First-principles data

| Compound | Symmetry | System | Method | Remark | Result |
|---|---|---|---|---|---|
| InGaZnO4 (IGZO) | No. 10 | Al-for-Ga substitution, cation-ordered supercell, global-minimum configuration found per charge state | HSE06 hybrid DFT | not checked against measurements | formation energy change ΔE_form of the defect in charge state 0 for a -1.5% hydrostatic change in cell volume -59 meV; formation energy change ΔE_form of the defect in charge state 0 for a +1.5% hydrostatic change in cell volume 57 meV; strain-induced shift in formation energy under -2% in-plane biaxial strain on (001), charge state q = 0 -52 meV; strain-induced shift in formation energy under +2% in-plane biaxial strain on (001), charge state q = 0 34 meV; ΔE^f (q = 0, σ ∥ [100], ε = -1%) -6 meV; ΔE^f (q = 0, σ ∥ [100], ε = +1%) 5 meV |
| Sn-alloyed polar Pca2₁ HfO2 with Sn on 12.5% of cation sites | - | stress-free, single Hf28Sn4O64 special quasirandom structure, lowest-barrier path found without constraints for polarization reversal in 32 formula units | r2SCAN meta-GGA | not checked against measurements; the saddle is unconfirmed | ferroelectric switching barrier 22.8 meV per formula unit |
| CuAl2 (copper dialuminide) | No. 140 | Mo-for-Cu substitution | r²SCAN + defect scattering theory | not checked against measurements | isotropic average of the dilute-limit defect resistivity per at.% 18.3 μΩ cm per at.%; a-axis residual resistivity per atomic percent in the dilute limit 18.7 μΩ cm per at.%; dilute-limit defect resistivity per at.% for current along c 17.6 μΩ cm per at.% |
| a free-standing (010) film of 6 cation layers cut from polar orthorhombic (Pca21) Hf0.5Zr0.5O2 | - | polar axis c, Hf and Zr in alternate planes, with 1 H2O taken up on each face per 27 Å² cell | one-shot HSE06 on r²SCAN+rVV10 orbitals and geometries | not checked against measurements; sensitive to the arrangement of H | ΔIP vs. bare film (bulk VBM reference, mean of both surfaces) -0.85 eV |
| Ta2N (ditantalum nitride) | No. 164 | random substitution of nitrogen by chlorine, 3.0 defects per 100 lattice sites, i.e. 9% of the N sublattice, static lattice, directionally averaged | PBEsol + Kubo-Greenwood | not checked against measurements; many defects may have changed form on relaxing | electrical resistivity in the T → 0 limit 57.1 uOhm cm; residual resistivity per unit defect concentration 19 μΩ cm per % of sites |
| hydroxylated monoclinic HfO2(-111), with 2.3 terminal OH and 2.3 bridging OH per nm² | - | Cl atom (bonded to Zr, and to 2 Hf of the surface) of intact adsorbed ZrCl4, coverage 0.76 per nm² | r²SCAN ΔSCF on r²SCAN+rVV10 geometries | its lab check passed, but had no case like this; at best metastable, as a reacted form is lower; a bond of the surface opens | Cl 2p3/2 core-electron binding energy (CEBE) from the adsorbate-free substrate's vacuum level on a scale anchored to one measured line 203.54 eV |
| wurtzite-type Al0.83Sc0.17N with yttrium substituted on 2.08% of the cation sites | - | no applied stress, one quasirandom Al39Sc8YN48 supercell, single-domain homogeneous reversal by way of the h-BN-type structure | r²SCAN+rVV10 | - | saddle-point volume per cation site 21.07 Å3; axial ratio c/a at the transition state 1.291; calculated energy gap (at the transition state) 2.64 eV |
| amorphous phase of In-Ga-Zn-O with 2:2:1 cation stoichiometry | - | O atom (bonded to 2 Ga and 1 Zn at 1.82 to 1.98 Å), quenched sample no. 4, free of defects | LAK on r²SCAN geometries | such values missed their lab check; a learned potential made the glass | electric quadrupole coupling constant C_Q of the O-17 nucleus 4.74 MHz |
| Mo(NH3)Br2 adsorbate on the mixed molybdenum/nitrogen termination of beta-Mo2N(001) | - | - | rev-vdW-DF2 | some starts fell apart, so it may be short-lived | net QTAIM charge on the adsorbate -0.36 e; adsorbate-induced work function change, one adsorbate per 1.08 nm² -0.74 eV; maximum harmonic vibrational wavenumber of the adsorbate 3449 1/cm |
| a-Al2O3 with an OH site density of 7.2 sites/nm² | - | reaction O-H* + HfCp2Me2 → O-Hf(C5H5)2Me* + CH4 (HfCp2Me2 = bis(cyclopentadienyl)dimethylhafnium), in-plane cell area 1.11 nm², pressure of the gas 10 Pa | transition-state theory on r²SCAN+rVV10 | not checked against measurements; one patch of a glass that a learned potential made; the slab has a lower form | Arrhenius activation energy of the gaseous product's desorption step, 250 °C 0.10 eV; log₁₀ of the Arrhenius prefactor for desorption of the gaseous reaction product, in s⁻¹, at 250 °C 13.9; decadic logarithm of the rate constant for release of the gaseous product from the surface in s⁻¹ at 250 °C 12.9 |
| reaction CH2C* → CH2* + C* on Ni/Si-terminated NiSi(010) (axes b < a < c) | - | - | optB88-vdW//rev-vdW-DF2 | the same calculation in rev-vdW-DF2 missed its lab check | E_a from the adsorbed reactant 1.87 eV |
| rutile niobium dioxide | - | cell and coordinates from the r²SCAN meta-GGA | r²SCAN + spin-orbit coupling + Boltzmann transport with a constant mean free path | not checked against measurements; the lattice has imaginary phonons at 295 K in one or more functionals | orbital magnetoresistance with the field perpendicular to the current (three-axis average, field × mean free path = 100 T nm) 0.47 %; orbital magnetoresistance with the field perpendicular to the current (three-axis average, field × mean free path = 1000 T nm) 19 %; orbital LMR at B × MFP = 100 T nm (mean of three axes) 0.14 %; orbital LMR at B × MFP = 1000 T nm (mean of three axes) 6.8 % |
| NiAl | Pm-3m | interstitial S, under 1 bar each of H2S and H2, if no compound forms | PBEsol on rescaled r²SCAN geometries | not checked against measurements | log10 of the sulfur solubility (atoms per host atom) at 100 °C -54.5; log10 of the sulfur solubility (atoms per host atom) at 400 °C -31.0; log10 of the sulfur solubility (atoms per host atom) at 800 °C -20.0 |
| otherwise clean Si(001)-2×1, with its top layer of Ge | - | reaction SiCl2* → SiCl* + Cl* (decomposition of an adsorbed fragment; the group's Cl moves to a surface Ge atom that is bonded to its site) bridging neighbouring atoms of two dimers in one row (Ge and Ge), 2.36 nm² cell | rev-vdW-DF2//r²SCAN+rVV10 | not checked against measurements; the reference surface relaxed to a lower form | energy of reaction 0.04 eV |
| isolated neutral He–Rh atom pair | - | lowest-lying state found, measured from the free-atom dissociation limit | scalar-relativistic MP2 | not checked against measurements; less sure, as one determinant describes the pair poorly | interatomic potential energy U(r) at r = 1.3 Å 2.530 eV |
| perovskite SrTiO3 with 2 Er substituting for Ti and 1 O vacancy per 4 formula units | - | lowest-energy configuration found, zero stress, space group Pm, pseudocubic axes with a ≤ b ≤ c | r²SCAN+rVV10 | not checked against measurements | unit-cell dimension a 4.029 angstrom; lattice parameter b 4.050 angstrom; lattice parameter c 4.182 angstrom; V_f.u. 68.23 Å3; mean bridging-anion bond angle between neighbouring octahedra 155.8 degrees; max(abs(α − 90°), abs(β − 90°), abs(γ − 90°)) 0.1 degrees |
| amorphous SiO2 with 4.1 OH per nm² | - | reaction [C2H3O2]* + HfCl4 → Cl* + [C2H3O2]HfCl3 at a full inhibitor layer of acetic acid (bound by AcOH + OH* → C2H3O2* + H2O; 3.4 per nm²), 1.45 nm² cell | r²SCAN+rVV10 | an unconfirmed saddle; one patch of a glass that a learned potential made; the slab has a lower form | Hf–O distance between the reacting atoms in the transition state 2.50 angstrom; Cl–Si distance between the reacting atoms in the transition state 2.76 angstrom; Hf–Cl distance between the reacting atoms in the transition state 2.45 angstrom; O–Si distance between the reacting atoms in the transition state 1.94 angstrom |
| PF3 adsorbed on the Mo(110) surface | - | - | detailed balance with unit sticking on RPBE//rev-vdW-DF2 | the same calculation in rev-vdW-DF2 missed its lab check on binding energies | log10 of the rate constant for desorption in s⁻¹ at 200 °C 7.5; log10 of the rate constant for desorption in s⁻¹ at 300 °C 9.0; log10 of the rate constant for desorption in s⁻¹ at 400 °C 10.0 |
| amorphous In-Zn-O with In:Zn = 1:3 | - | Zn atom (bonded to 4 O; 2.99 Å from the defect) at interstitial H (charge -1; as a hydroxyl; nearest metals Zn at 2.3 Å, Zn at 2.5 Å, Zn at 2.6 Å, In at 2.7 Å and Zn at 3.0 Å) | r2SCAN meta-GGA | such values missed their lab check; a learned potential made the glass; it may ionize in a larger cell; metals trap two of the electrons, and in HSE06 such forms are almost never as stable as charge +1 | C_Q(⁶⁷Zn) 11.1 MHz; EFG asymmetry parameter η 0.14 |
| bare Cu(111) | - | surface Cu atom (bonded to 9 Cu, and to As of the adsorbate; 0.1 Å above the adsorbate-free surface's top heavy atom) beside intact adsorbed AsH3, coverage 1.14 per nm² | RPBE ΔSCF on r²SCAN+rVV10 geometries | its lab check passed, but had no case like this | Cu 2p3/2 core-level binding energy relative to E_F (calibrated against one experimental peak) 932.99 eV; Cu 2p3/2 chemical shift referenced to the substrate's own Cu 2p3/2 line 0.18 eV |
| c-indium oxide | - | defect pair of H at an interstitial site and a C-for-O substitution, charge -1, C1 symmetry, local vibrational mode: the highest of 4, mainly a stretch of C-H | RPBE at r²SCAN's lattice | - | vibrational frequency in the harmonic approximation 2999 1/cm |
| zirconium oxide (Zr3O) | No. 182 | cell and coordinates from the r²SCAN meta-GGA | HSE06 + Boltzmann transport with a constant mean free path | not checked against measurements | orbital magnetoresistance with the field perpendicular to the current (three-axis average, field × mean free path = 100 T nm) 1.0 %; orbital magnetoresistance with the field perpendicular to the current (three-axis average, field × mean free path = 1000 T nm) 23 %; orbital LMR at B × MFP = 100 T nm (mean of three axes) 0.52 %; orbital LMR at B × MFP = 1000 T nm (mean of three axes) 9.6 % |
| gas-phase dissociative ionization e⁻ + SbMe2(SMe) → SbMe2⁺ + SMe + 2 e⁻ | - | - | PBE0-D3(BJ)//ωB97X-D3(BJ) | not checked against measurements | E_th (thermochemical, 0 K) 10.04 eV |
| a shorted capacitor of wurtzite Al0.67Sc0.33N (0001) between Al(111) electrodes | - | 8 cation planes thick, ordered alloy with zigzag chains of the rarer cation, fcc Al strained to fit the film, abrupt single-domain model, with 1/3 F added for each outermost cation at its top interface | r²SCAN+rVV10 | not checked against measurements; an electrode reconstructed | polarisation-induced change in mean electron barrier Δφ_n (both interfaces, up state minus down state) -0.63 eV; energy of the up-polarized state relative to the down-polarized state -0.17 J m-2; top electrode (TE) bias at which neither polarisation direction is energetically favoured (first-order approximation) 0.08 V |